Computed values

DD-PBE0 gives an O vacancy in amorphous Ga-Zn oxide (Ga:Zn = 1:5) (Fermi level at the conduction band minimum, against ½O2) (remark: a learned potential made the glass; not checked against measurements) a standard deviation over samples of the lowest formation energy among all sites, charge +2 of 0.35 eV.
HSE06 gives the Ga-Cu pair (Ga_Al–Cu_i) in alpha-Al2O3 (R-3c) (charge 0, spin 1/2, about C3 symmetry, nucleus: O with 3 Al at 1.84 to 2.04 Å and 1 Ga at 1.92 Å, 1.92 Å from the atom with the most spin, mean of 3 alike) (remark: this charge is never the stable one) a p-orbital spin population in the atom's PAW sphere of 0.025 electrons.
HSE06 predicts that the Mg-Zn pair (Mg_Ga–Zn_Ga) in zincblende GaP (charge -1, spin 1/2, about Cs symmetry, nucleus: P with 3 Ga at 2.33 to 2.35 Å and 1 Mg at 2.48 Å, 4.05 Å from the atom with the most spin) (remark: probably depends on the cell's size; the isotropic part lacks core polarization) has a weakest principal phosphorus-31 hyperfine coupling of 4.24 MHz, an intermediate-magnitude principal value of the ³¹P hyperfine tensor of 5.13 MHz and a ³¹P principal hyperfine coupling constant (largest in magnitude) of 69.2 MHz.
PW6B95-D3(BJ)//ωB97X-D3(BJ) gives the product complex (PC) of the gas-phase ligand-exchange reaction SnCl4 + Al(N(CH3)2)3 ⟶ Sn(N(CH3)2)Cl3 + Al(N(CH3)2)2Cl (S = 0) (remark: not checked against measurements) a 298 K enthalpy referenced to the isolated reactants of -195.4 kJ mol⁻¹.